First-principles data

MnCo₄Ga₂Al in P4/mmm was studied in r²SCAN, where its mass per unit volume equals 8.15 g cm⁻³, its energy relative to competing phases equals 4 meV/atom, its cohesive energy equals 4.22 eV/atom and its DOS at the Fermi level equals 0.36 per eV per atom.
FeO2 in C2/m was studied in r2SCAN+U, where its mass per unit volume equals 4.21 g cm⁻³.